DFT results

Q: What does DFT (PBEsol) give for Sr2Si3Al (space group P-6m2, No. 187) (using the Sr2Ga3Al cell parameters)?
A: The free-carrier plasma energy averaged over all directions is 4.366 eV, the bare in-plane plasma frequency ω_p,ab is 4.980 eV, the Drude plasma energy ħω_p along the c axis is 2.752 eV, the ρ_0λ averaged over transport directions is 17.77 10⁻¹⁶ Ω m², the ρ_0λ within the basal plane is 14.16 10⁻¹⁶ Ω m² and the out-of-plane (c-axis) ρλ product is 36.32 10⁻¹⁶ Ω m².

Task: estimate the OFR2 result for Nb4C3N (space group Fmm2, No. 42).
Answer: cell volume per atom 11.3 Å³ per atom